Computed values

Calculations on KNaSe₅ [#8] with r²SCAN+rVV10 yield an energy above hull of 26 meV/atom, a cohesive energy of 2.84 eV/atom and a density of 4.07 g/cm³.
With r2SCAN meta-GGA, we obtain for RbBrF6 [R-3] a nearest neighbours (Br–F) of 1.88 Å and a nearest neighbours (Rb–F) of 2.97 Å.
With r²SCAN+rVV10, we obtain for Sr₃TaAs₄ [#62] a mean Bader basin volume (Sr) of 20.4 Å³, a mean Bader basin volume (Ta) of 18.4 Å³ and a mean Bader basin volume (As) of 36.0 Å³.
Calculations on MgSn₄ [#139] with r2SCAN meta-GGA yield a colour CIELAB (L*) of 84, a colour CIELAB (a*) of -6, a colour CIELAB (b*) of 3 and a colour CIELAB (C*) of 7.